Calculated properties

At the r2SCAN+rVV10 level, SrCeN2 (R-3m) shows a bulk modulus B of 128 GPa.

At the r²SCAN level, NbCoRu (I4mm, tetragonal) shows a bulk modulus B of 219 GPa.

At the r2SCAN+rVV10 level, CaMgGeO4 olivine shows a bulk modulus B of 108 GPa.

At the r2SCAN+rVV10 level, CdTa2O6 (Pbcn) shows a bulk modulus B of 155 GPa.

According to r²SCAN, Ti2FeIrSb2 (I-42d, tetragonal) has a bulk modulus B of 135 GPa.

At the r²SCAN level, PbTi2O5 (Pmmn, orthorhombic) shows a bulk modulus B of 55 GPa.

According to r2SCAN+rVV10, Rb2Gd2Sb2Se9 (C2/m, monoclinic) has a bulk modulus B of 31 GPa.

According to r²SCAN, C11b Hf2Cu has a bulk modulus B of 126 GPa.

According to r²SCAN, Tb3InC (Pm-3m) has a bulk modulus B of 82 GPa.

According to r²SCAN, Ba3Ta4O12 (P4/mmm, tetragonal) has a bulk modulus B of 204 GPa.

At the r2SCAN+D4 level, ScSbS3 (Pnma, orthorhombic) shows a bulk modulus B of 37 GPa.

According to r²SCAN, V8Cr (I4/mmm, tetragonal) has a bulk modulus B of 158 GPa.